{"compound": "clean NiAl(110)", "system": "O atom (bonded to C and Ti) of intact adsorbed Ti(OMe)4, adsorption density 1.08 nm⁻²", "method": "RPBE ΔSCF on r²SCAN+rVV10 geometries", "remark": "its lab check passed, but had no case like this", "core-level O 1s binding energy (from the Fermi level, calibrated to one measured line) [eV]": 531.24}
{"compound": "dried amorphous SiO2, with strained, exposed Si and 1.4 free OH per nm²", "system": "O atom (in CHO2; bonded to C; accepting an H bond from O) of reacted HCOOH (split into CHO2 (on Si) and H (on O)), coverage 0.69 per nm²", "method": "HSE06 ΔSCF on r²SCAN+rVV10 geometries", "remark": "its lab check passed, but had no case like this; one small patch, and a learned potential made the glass; the surface is metastable, as it has a lower form; other products may be lower", "core-level O 1s binding energy (from the vacuum level of the adsorbate-free surface, calibrated to one measured line) [eV]": 538.79, "core-level O 1s binding-energy shift (relative to the substrate's own line) [eV]": 0.63}